{"compound": "rutile SnO2", "space_group": "No. 136", "system": "nickel-on-tin substitution, charge +1, spin 1/2, about C2v symmetry, nucleus: Sn with 6 O at 2.05 to 2.11 Å, 4.13 Å from the atom with the most spin, mean of 4 alike", "method": "r²SCAN on HSE06 geometries", "remark": "the isotropic part lacks core polarization", "a_iso(¹¹⁹Sn) [MHz]": 17.3, "anisotropic part (A∥ − a)/2 of the ¹¹⁹Sn hyperfine interaction [MHz]": -0.35}